HfTa2Se6 in C2/m, 2D sheet, 1L by HISS -> work function Φ 5.0 eV
AgCu5 in Amm2, (010) face, t_film = 5.3 Å by HSE06 -> work function Φ 4.2 eV
Zr6GeBi2 in P-62m, (10-10) face, t_film = 13.2 Å by PBEsol -> work function Φ 3.8 eV
Ca2AgIn in Pmma, (100) face, t_film = 10.5 Å by WC -> work function Φ 3.1 eV
AgCu4Al2, slab model of the (100) surface, slab thickness of about 8 Å, indexed in the ordered cell, Ag atoms nearest the surface replaced with Rh by HSE06 -> work function Φ 4.3 eV
Fe2Si in P4/mmm, (110) surface, 7.8 Å film by r2SCAN (remark: doubtful) -> work function Φ 4.7 eV
NbSn2 in I4/mmm, (100) face, t_film = 3.6 Å by AM05 -> work function Φ 4.0 eV
Y4SiAs2Se in I-4m2, (100) face, t_film = 8.6 Å by LDA -> work function Φ 4.1 eV
MgSc2Sn2 in P4/mbm, (100) face, t_film = 7.4 Å by v2-sregTM -> work function Φ 3.6 eV
SrIrIn2, (001) film, about 8 Å thick, with Ga for the outermost In by HSEsol (remark: doubtful: this k-mesh is coarse for a metal) -> work function Φ 3.7 eV
Mn3ReO6 in P21/c, (010) surface, 7.8 Å film by r2SCAN+rVV10 (remark: not the ground state; doubtful) -> work function Φ 4.2 eV
CeAl2Ge2 in P-3m1, (10-11) face, t_film = 9.7 Å by PBEsol -> work function Φ 3.7 eV
HfAuAg in P4/nmm, (100) surface, 5.1 Å film by PBEsol -> work function Φ 4.0 eV
BaPtIn2 in Cmcm, (110) surface, 8.4 Å film by PBEsol -> work function Φ 3.6 eV
molybdenum diarsenide (MoAs2) in C2/m, (010) face, t_film = 6.6 Å by LDA -> work function Φ 4.7 eV
Co3Cu2Al8 in Cmmm, (110) face, t_film = 13.1 Å by LDA -> work function Φ 4.3 eV